DFT results

crystal; system; theory; remark; TS energy shift, covered minus clean surface, gas-referenced [eV]
reaction Ir(C2H4)2(Cp)* → Ir(C2H4)2* + (Cp)* on Ir(111) precovered with 7.4 O per nm²; 1.61 nm² cell; r2SCAN+rVV10//rev-vdW-DF2; "the same calculation in rev-vdW-DF2 missed its lab check on clean surfaces' barriers; the barrier may be far too high, as the path may not begin at the reactant's lowest pose; the clean surface's value is doubtful; DFT didn't follow the whole path"; 0.76
the reaction CH3CH(CH3)OH* → CH3CH(CH3)O* + H* on Ru(0001) precovered with 1.9 (Cp) per nm²; 1.59 nm² cell; rev-vdW-DF2; "this method missed its lab check on clean surfaces' barriers; the clean surface's cell may differ in width"; 0.06
step CH₃OH* → CH₃* + OH* on the (111) surface of rhodium precovered with 1.9 (Cp) per nm²; 1.57 nm² cell; optB88-vdW//rev-vdW-DF2; "the same calculation in rev-vdW-DF2 missed its lab check on clean surfaces' barriers; a lower path, on which other bonds change too, may exist; it binds differently on the clean surface; the clean surface's cell may differ in width"; 0.24
SiH(CH₃)₃* dissociation to SiH(CH₃)₂* + CH₃* on Mo(110) with 2.3 acac/nm² preadsorbed; 1.75 nm² cell, acac: acetylacetonate; optB88-vdW//rev-vdW-DF2; "the same calculation in rev-vdW-DF2 missed its lab check on clean surfaces' barriers; the layer has a lower arrangement that the search missed; only an estimate, as no saddle converged; the clean surface's cell may differ in width; further bonds break past the saddle"; 0.38
reaction Ni(tmeda)Cl2* → Ni(tmeda)Cl* + Cl* on Ni/Si-terminated NiSi(111) precovered with 2.6 N(CH3)2 per nm²; 1.54 nm² cell, tmeda: tetramethylethylenediamine; r2SCAN+rVV10//rev-vdW-DF2; "the same calculation in rev-vdW-DF2 missed its lab check on clean surfaces' barriers; the barrier may be too high, as the path starts above the reactants' lowest state; may be bound too weakly, as this method favours another spin; it binds differently on the clean surface"; 1.87
reaction Si2H6* → 2 SiH3* on Si-terminated tetragonal MoSi2(112) precovered with 3.6 (Cp) per nm²; 1.65 nm² cell; optB88-vdW//rev-vdW-DF2; "the same calculation in rev-vdW-DF2 missed its lab check on clean surfaces' barriers; the barrier may be too high, as the path starts above the reactants' lowest state; the layer rearranges into a higher form than its reference, and a lower one may exist; the search may have missed a lower arrangement of the layer; the clean surface's cell may differ in width"; 1.02